formula	space group	functional	remark	highest Γ-point phonon frequency [1/cm]
LaPd4Sn6	I-42m	MACE-MPA-0 (machine-learned potential)	without LO-TO splitting	181
trigonal NiLaO6I	P312, trigonal	CHGNet 0.3.0+D3(BJ) (machine-learned potential)	without LO-TO splitting	705
ScPt3Al2	P63/mmc	PET-MAD-S 1.6 (machine-learned potential)	without LO-TO splitting	332
orthorhombic Zn4CdSe4Te	Imm2, orthorhombic	MACE-MPA-0+D3(BJ) (machine-learned potential)	without LO-TO splitting	231
cubic AlCoIrHf	F-43m, cubic	GGA-PBEsol	without LO-TO splitting	283
tetragonal AgMg2Ca3	P4/mmm, tetragonal	PET-OMat-S (machine-learned potential)	without LO-TO splitting	196
Pt6Ni5Al	C2/m	PET-OMat-S (machine-learned potential)	without LO-TO splitting	302
monoclinic CdNa6Ge2	C2/m, monoclinic	GGA-PBEsol	without LO-TO splitting	211